{"formula": "gas-phase reaction RuO4 + SiH(OSiH3)3 → RuH(O)3(OSi(OSiH3)3)", "case": "second reactant: a molecular model of a hydride; surface modeled: silica", "xc": "r²SCAN-D4//ωB97X-D3(BJ)", "remark": "not checked against measurements", "298 K activation enthalpy for the singlet channel measured from the separated-reactant asymptote [kJ mol⁻¹]": 108.5}
{"formula": "Cu2O(100) with 5.6 bridging OH per nm² (a model of copper's native oxide)", "case": "reaction MoOF4 → MoOF3* + F*, 1.43 nm² cell", "xc": "r²SCAN+rVV10", "remark": "not checked against measurements", "E(adsorbed products) − E(separated reactants) [eV]": -1.08}
{"formula": "gaseous GeH3(SiMe3)", "case": "name: (trimethylsilyl)germane", "xc": "ωB97M-V//ωB97X-D3(BJ)", "energy change on structural relaxation of the cation after vertical ionization [eV]": -0.93}
{"formula": "β-Si₃N₄(0001) termination carrying 6.0 NH₂ + 6.0 NH per nm²", "case": "C atom (in C5MoO5; bonded to O and Mo; C-O 1.15 Å, C-Mo 1.97 Å) of the adsorbed product of the step Mo(CO)6 → Mo(CO)5* + CO, coverage 0.67 × 10¹⁴ cm⁻²", "xc": "PBEsol ΔSCF on r²SCAN+rVV10 geometries", "remark": "its lab check passed, but had no case like this; the product may have lower forms", "C 1s binding energy (referenced to the vacuum level of the adsorbate-free surface, calibrated to one measured line) [eV]": 290.40}
{"formula": "amorphous InGaZnO₄ surface with an OH density of 6.9 nm⁻²", "case": "reaction O-H* + SiMe3(NMe2) → O-SiMe3* + HNMe2 (SiMe3(NMe2) = (dimethylamino)trimethylsilane), cell footprint 1.16 nm², gas pressure set to 10 Pa", "xc": "transition-state theory on optB88-vdW//r²SCAN+rVV10", "remark": "r2SCAN+rVV10 missed its lab check on sticking probabilities; one patch of a glass that a learned potential made; the slab has a lower form", "log10 of the net rate per site in s⁻¹ at 150 °C, for this reaction in the absence of competing ones": 1.9, "log10 of the net rate per site in s⁻¹ at 250 °C, for this reaction in the absence of competing ones": 1.0, "log10 of the net rate per site in s⁻¹ at 350 °C, for this reaction in the absence of competing ones": 0.5, "log10 of the net rate per site in s⁻¹ at 450 °C, for this reaction in the absence of competing ones": 0.1}
{"formula": "Ga in place of one Mo atom in the top plane of the Mo(111) surface", "xc": "BEEF-vdW on rescaled rev-vdW-DF2 geometries", "remark": "the same calculation in rev-vdW-DF2 missed its lab check on pure metals", "ΔE_sub (Ga from GaH₃(g) − 3/2 H₂(g), Mo to Mo(s)) [eV]": -2.80, "segregation energy relative to the equivalent site 5.2 Å below the surface (negative if this site is favored) [eV]": -1.78}
{"formula": "pair of neutral Cu and Ru atoms in vacuum", "case": "lowest-energy electronic solution found, head-on encounter, energy as ECM", "xc": "scalar-relativistic Hartree-Fock", "remark": "not checked against measurements", "distance of closest approach at 1 eV [angstrom]": 2.119, "distance of closest approach at 3 eV [angstrom]": 1.898, "distance of closest approach at 10 eV [angstrom]": 1.607, "distance of closest approach at 30 eV [angstrom]": 1.332, "distance of closest approach at 100 eV [angstrom]": 1.049, "distance of closest approach at 300 eV [angstrom]": 0.817}
{"formula": "gaseous iPr", "case": "name: isopropyl radical", "xc": "binary-encounter-Bethe (BEB) theory on Hartree-Fock orbitals with an ωB97M-V threshold", "remark": "not checked against measurements", "electron energy at which the ionization cross section peaks [eV]": 74}